Calculated properties

compound & space group & system & method & remark & result & measured \\
\hline
CdMg2ZnSe4 & P-42m, No. 111 & - & DFT-HSE06 & - & computed band gap 2.55 eV & - \\
In8Te3Se3S2 & P3m1, No. 156 & silicon replacing indium (SiIn) (site 4 of 8), 12.5% Si-doped & DFT-r2SCAN & doubtful & total magnetization of the cell 0.203 Bohr magnetons; maximum atom-resolved spin moment 0.051 Bohr magnetons & - \\
ordered W0.5Mo0.5Si2 & C2/m, No. 12 & - & WC & doubtful: it includes the strain energy of another functional's geometry & E_f -0.48 eV/atom & - \\
Pb2SnI6 & P-3m1, No. 164 & selenium replacing iodine (SeI) (site 1 of 3), substitution level 1/24 & PBE+D3(BJ) & - & total magnetization of the cell 0.993 Bohr magnetons; maximum atom-resolved spin moment 0.249 Bohr magnetons & - \\
gamma-CuBr & F-43m, No. 216 & - & DFT-HSE06 & - & computed smallest valence-to-conduction band gap at the same k-point 2.177 eV & band gap 2.94 eV (cubic, 300 K, direct) \\
Cu3NbSe2S2 & Cmm2, No. 35 & neutral vacant copper site (VCu) (site 2 of 2), 32-site supercell, all Δμ = 0 relative to the elemental phases & DFT-PBE & doubtful: it includes the strain energy of another functional's geometry & energy of formation 0.99 eV & - \\
Ag3Cu3Sn2 & Pmm2, No. 25 & palladium replacing silver (PdAg) (site 2 of 2), at a (100) biaxial strain of -0.75% (ordered structure's axes), site fraction 1/12 & DFT-PBE & doubtful: it includes the strain energy of another functional's geometry & substitution energy E_sub -0.94 eV & - \\
CoSi2 & - & (110) film, about 8 Å thick, with Cu for the outermost Si & DFT-PBE & - & magnetic moment 0.07 μ_B/atom & - \\
CoAl & - & (110)-oriented film, t ≈ 8 Å, outermost Al atoms replaced with Pt & DFT (LDA) & - & magnetic moment 0.56 μ_B/atom & - \\
hexagonal GeO2 & - & (0001) surface, 5.8 Å slab & PBE+D3(BJ) & - & computed smallest valence-to-conduction band gap at the same k-point 2.042 eV & bulk GeO2 (hexagonal, quartz type, P3121): band gap 6.6 eV \\
Ta2O5 & C2/m, No. 12 & neutral vacant oxygen site (VO) (site 2 of 3), 28-atom supercell, O-rich conditions & DFT-PBE & - & energy of formation 6.01 eV & - \\
CsRbO2 & Imm2 & (100) surface, 8.4 Å film & DFT-PBEsol & - & average nearest-neighbour interatomic distance 2.121 Å; z_max − z_min of the slab's atomic positions 6.558 Å; shortest interatomic contact 1.498 Å & - \\
Zr2TaCo2Si3 & Cmc2_1, No. 36 & neutral vacant silicon site (VSi) (site 3 of 3), 48-site supercell, all Δμ = 0 relative to the elemental phases & DFT-PBEsol & - & energy of formation 4.43 eV & - \\
Sr4Bi3 & I-43d, No. 220 & germanium replacing bismuth (GeBi), 8.33% Ge-doped & DFT (LDA) & - & a 9.873 Å; average distance from the dopant site to its 8 nearest neighbors 3.393 Å; relative variation of the volume per atom -1.063 % & - \\
Al2NP & P3m1, No. 156 & (11-20) surface, 3.5 Å slab & DFT-PBEsol & - & surface energy per unit area 0.50 J m-2 & - \\
KBiS2 & - & (11-20) film, about 10 Å thick & DFT-PBEsol & - & electron affinity χ 3.21 eV & - \\